Simulation summary

With DFT-r2SCAN, we obtain for B diffusion along the coincidence interface of Mo(110) with Si-terminated 3C-SiC(111) (lattices matched 6:5 by surface cells, in-plane rotation 19.5°, SiC lattice strained to fit by 2.3% and 0.2%) (remark: this method missed its lab check; an idealized interface; some host atoms leave their sites in the lowest form) a segregation energy relative to the most stable site in bulk Mo (negative = favourable) of -2.12 eV.

Calculations on HfN (Fm-3m) (in tension along [111], other stresses relaxed) with DFT-r2SCAN (remark: past the first instability in r2SCAN) yield a transverse strain along [1-10] at 20% tensile strain of -3.9 %, a transverse strain along [1-10] at 22.5% tensile strain of -4.0 %, a transverse strain along [1-10] at 25% tensile strain of -4.1 %, a transverse strain along [1-10] at 27.5% tensile strain of -4.2 %, a transverse strain along [1-10] at 30% tensile strain of -4.2 % and a transverse strain along [1-10] at 32.5% tensile strain of -4.2 %.

Calculations on an In atom occupying a Ga lattice site neighboring a Ga vacancy in wurtzite GaN (charge -1, spin 1, about Cs symmetry, nucleus: Ga with 4 N at 1.92 to 1.96 Å, 1.92 Å from the atom with the most spin, mean of 2 alike) with r2SCAN on HSE06 geometries (remark: the isotropic part lacks core polarization; in a test radical the isotropic part was over 25% off the all-electron value) yield a ⁶⁹Ga isotropic hyperfine coupling of -51.5 MHz and a Ga-69 dipolar hyperfine constant A_dip (A∥ = A_iso + 2A_dip) of 0.48 MHz.

Calculations on S at a substitutional site neighboring S at a substitutional site in diamond (C) (charge +1, spin 1/2, about C2h symmetry, nucleus: C with 3 C at 1.51 to 1.55 Å and 1 S at 1.73 Å, 1.73 Å from the atom with the most spin, mean of 4 alike) with r2SCAN on HSE06 geometries (remark: in a test radical the isotropic part was over 25% off the all-electron value) yield an A_iso(¹³C) of 111 MHz and a ¹³C anisotropic hyperfine parameter b (A∥ = a + 2b) of 9.88 MHz.

Calculations on a C atom (in C4H10Ga; bonded to 2 H, C and Ga; one of 2 alike) of reacted GaEt3 (split into C4H10Ga (on Ge) and C2H5 (on Si)) on (100)-oriented Si0.5Ge0.5 with a bare surface (tilted dimers, p(2×2) superstructure) (coverage 0.82 × 10¹⁴ cm⁻²) with PBEsol ΔSCF on r2SCAN+rVV10 geometries (remark: its lab check passed, but had no case like this; one random arrangement of the alloy; other products may be lower) yield a C 1s BE (vs. E_vac of the adsorbate-free surface, one-point calibration to experiment) of 288.82 eV.

Calculations on a Pd atom occupying a Zr lattice site in monoclinic ZrO2 (charge -3, spin 1/2, about C1 symmetry, nucleus: O with 3 Zr at 2.06 to 2.20 Å and 1 Pd at 2.12 Å, 2.12 Å from the atom with the most spin) with DFT-HSE06 yield a p-orbital spin population in the atom's PAW sphere of 0.024 electrons.

Calculations on Ag interstitial migration in hexagonal GeO2 (path: the lowest for long-range travel along one line, charge +1) with DFT-PBEsol (remark: not checked against measurements) yield a migration energy barrier of 0.17 eV, a pressure derivative of the migration barrier, dE_m/dP of 3.5 Å³, a slope of migration energy vs. tensile biaxial strain in the (001) plane of -21 meV/%, a minimum strain derivative of the migration barrier over orientations, uniaxial stress along [100] (tensile strain positive) of -50 meV/% and a maximum strain derivative of the migration barrier over orientations, uniaxial stress along [100] (tensile strain positive) of 14 meV/%.

With r2SCAN+rVV10//rev-vdW-DF2, we obtain for IrH(PF3)4* → Ir(PF3)4* + H* on Ir(111) precovered with 3.7 N/nm² (lateral cell area: 1.61 nm²) (remark: this method puts whole depositions too far uphill; an adsorbed state may be short-lived) a surface reaction energy ΔE, each adsorbate in its own cell of -0.87 eV.

Calculations on an O atom (bonded to 1 In and 2 Ga; 2.91 Å from the defect) at an O vacancy holding one H (charge +1; as H on metal; the missing O was bonded to 1 In and 2 Ga; nearest metals Ga at 1.8 Å, Ga at 1.9 Å, In at 2.1 Å, Ga at 3.0 Å and Ga at 3.3 Å) in a-In-Ga-O (cation ratio In:Ga = 1:2) with HSE06 on r2SCAN geometries (remark: such values missed their lab check; a learned potential made the glass) yield a NQCC C_Q for ¹⁷O of 6.38 MHz.

Calculations on polar orthorhombic (Pca21) ZrO2 with N on 3.12% of the anion sites and compensating vacancies on 1.56% of the O sites ((111) film at -2% biaxial strain, Zr32O61N2 cell, uniform polarization reversal through the tetragonal structure) with r2SCAN+rVV10 yield an average displacement of the anions with respect to the cations of 0.548 angstrom and a path-averaged effective charge of an anion of -1.99 e.

With PBEsol on r2SCAN+rVV10 geometries, we obtain for a perovskite (CaTiO3)_8 cell with La occupying 1 and Na occupying 1 of the Ca positions (lowest-energy configuration found, zero stress, space group Pm, pseudocubic axes with a ≤ b ≤ c) (remark: not checked against measurements) an average Born effective charge of O along the a axis of -3.14 e, an average O Born charge Z* parallel to b of -3.07 e and a mean Z*cc(O) of -3.07 e.

With DFT-HSE06, we obtain for Cu on Y's site in cubic Y2O3 (Ia-3) (charge +2, spin 1, on the Y site with 6 O at a mean 2.28 Å, about C1 symmetry, nucleus: O with 4 Y at 2.18 to 2.39 Å, 2.76 Å from the atom with the most spin) (remark: a lower, rearranged state exists) a p-orbital spin population in the atom's PAW sphere of 0.086 electrons.

With DFT-r2SCAN, we obtain for C at the Σ5 (310)[001] symmetric tilt grain boundary in fcc Au (one solute atom per 0.54 nm²) (remark: this method missed its lab check) an impurity segregation energy at the preferred site with respect to an interstitial position in bulk Au (negative = exothermic) of -0.88 eV.

With harmonic transition-state theory on rev-vdW-DF2, we obtain for Ru(dmpd)2(ads) → Ru(CH3C(CH)CHC(CH2)CH3)(dmpd)(ads) + H(ads) on Ru(0001) bearing 3.8 NH per square nanometre (1.59 nm² cell, dmpd: 2,4-dimethylpentadienyl) (remark: this method missed its lab check on clean surfaces' barriers; any barrier to entering the layer is left out; may be too fast, as any rise to the separated fragments isn't counted) a log10 of the probability of reaction per impinging gas molecule at 300 °C, provided the layer does not block it of 0.0.

Calculations on an As vacancy near the interface of Al2O3 on As-terminated GaAs(001) (9.4 Å into the GaAs from interface 1, the upper As-terminated (001) face of GaAs against Al2O3, at a site bonded to 4 Ga) with DFT-HSE06 (remark: one site in one model; a metastable level; this method missed its lab check; includes rebonding) yield a defect level above the GaAs VBM for a change of charge from 0 to -1 with atoms frozen in the initial-state geometry of 1.09 eV, an E_rel (q: 0 → -1, after the vertical transition) of 0.44 eV, a defect level above the GaAs VBM for a change of charge from -1 to 0 with atoms frozen in the initial-state geometry of 0.11 eV, an E_rel (q: -1 → 0, after the vertical transition) of 0.54 eV and a ΔQ (0/-1) of 12.6 amu^½ Å.

With DFT-r2SCAN, we obtain for F-43m AlP containing 7.6×10²⁰ cm⁻³ of Sn_Al defects (3.12% of Al sites) (regularly spaced neutral dopants, constrained to the pristine r2SCAN cell, no SO coupling) (remark: not checked against measurements) a band velocity at the Fermi surface normalized to the undoped band's (corrected for the dopant array's band folding) of 0.96, a spectral weight retained by the unfolded band at EF of 96 %, a fraction of the band's weight on tin at the Fermi surface of 7.8 % and a host band weight on the substitution site before doping (at the Fermi surface) of 1.6 %.

With DFT-HSE06, we obtain for near-interfacial O_i defect in an a-Al2O3/a-InGa3Zn2O8 stack (2.4 Å inward from interface 1 in amorphous Al2O3, bonded to 3 Al + 1 O at q = 0 and to 4 Al at q = -2, Fermi level at a-InGa3Zn2O8 VBM, chemical potentials from O2 molecules) (remark: one site in one model; not checked against measurements) a ΔHf (q = 0) of 0.79 eV, a ΔHf (q = -1) of 3.43 eV and a ΔHf (q = -2) of 5.50 eV.

With DFT-PBEsol, we obtain for a freestanding 0.2-nm-thick (111)-oriented thin film of cubic Ni (Fm-3m) (1 monolayer, 300 K, transport along [1-21]) (remark: not checked against measurements) a ballistic conductance per width G/W at -0.2 eV relative to the Fermi level of 7.57 G₀/nm, a ballistic conductance per width G/W at -0.1 eV relative to the Fermi level of 6.94 G₀/nm, a ballistic conductance per width G/W at +0.1 eV relative to the Fermi level of 6.66 G₀/nm and a ballistic conductance per width G/W at +0.2 eV relative to the Fermi level of 5.92 G₀/nm.

With HSE06 ΔSCF, we obtain for a Si atom (bonded to 3 O at 1.59 to 1.73 Å and 1 N at 1.68 Å; 1.8 Å from the defect's centre; 1.4 Å into the amorphous Si4O5N2 from the interface) at an N vacancy (charge +1; 1.9 Å into the amorphous Si4O5N2 from the interface) in a stack of Si4O5N2/Si(001) interface (remark: atoms' shifts narrowly missed their lab check; one small model of the interface; atoms move off their sites; the frozen core made Si's shifts 12% too large in test molecules) a ΔBE (Si 2p, same atom, with defect minus without) of 1.50 eV.

With DFT-PBEsol, we obtain for the band of the O-H stretch of OH bonded to Ru and Si (one mode per cell) at the reacting site after the step O-Ru(C5H5)* + H2O → O-Ru(OH)* + CpH (earlier: RuCp2 binds at O-H and loses Cp as CpH) on Q³ α-cristobalite SiO2(101) surface (4.9 SiOH nm⁻²) (A_cell = 1.6 nm²) (remark: not checked against measurements; the product may have lower forms) an infrared band strength per cell for out-of-plane polarisation of 34 km/mol.

Calculations on polar Pca2₁ HfO2 with cation-site fractions of 9.38% Sc and 9.38% V (fully relaxed, one Hf26Sc3V3O64 special quasirandom structure (SQS), single-domain, x_1 along the long axis and x_3 along P, with P referenced to fluorite) with DFT (LDA) (remark: not checked against measurements) yield a C11 of 318 GPa, a C22 of 352 GPa, a C33 of 360 GPa, a C23 of 116 GPa, a C13 of 88 GPa and a C12 of 107 GPa.

With DFT-r2SCAN, we obtain for an O vacancy with added 2 F near the interface of SiO2 on Si0.75Ge0.25(001) strained to Si (0.4 Å into the amorphous SiO2 from interface 1) (remark: one site in one model; shallow levels aren't counted) a stable charge from the valence band maximum to the conduction band minimum of Si0.75Ge0.25 of 0.00 e.

Calculations on an added F atom (bonded to 1 Si at 1.60 Å; 0.9 Å into the amorphous SiO2 from the Si0.5Ge0.5/SiO2 interface at the channel's lower face) at a Si dangling bond (backed by one Ge, one O and one Si) with added F (charge 0; 0.2 Å into the amorphous SiO2 from the Si0.5Ge0.5/SiO2 interface at the channel's lower face) in a stack of HfO2/SiO2 on Si0.5Ge0.5(001) strained to Si with PBEsol ΔSCF on HSE06 geometries (remark: atoms' shifts narrowly missed their lab check; one small model of the interface; the alloy is an ordered stand-in) yield a F 1s line position on the binding-energy scale (Si0.5Ge0.5 VBM at zero, calibrated to one measured line) of 686.19 eV.

Calculations on rhodium impurity atoms dissolved in hexagonal TiB2 (P6/mmm) (chemical potentials bounded by the elemental phases or spontaneous vacancy formation, competing compounds not considered) with optB86b-vdW on r2SCAN geometries (remark: not checked against measurements; may not be converged with the cell's size; this route is in doubt) yield an activation energy for interstitial diffusion at equilibrium under Ti-rich conditions, referenced to the most stable site of 6.04 eV and an activation energy for interstitial diffusion at equilibrium under B-rich conditions, referenced to the most stable site of 9.02 eV.